## ordered In0.4Al0.6As (R3m), (0001) in-plane biaxial strain of -4.5%
PET-OMat-S+D3(BJ) (machine-learned potential) results
E(ε) − E(0): 44.99 meV per atom
average in-plane stress (tensile positive): -6.715 GPa

## HfNbSeSTe2, sheet, +4.8% uniaxial strain in its plane, at right angles to a shortest lattice vector, other dimensions held
DFT (PBEsol) results
calculated Eg: 0.00 eV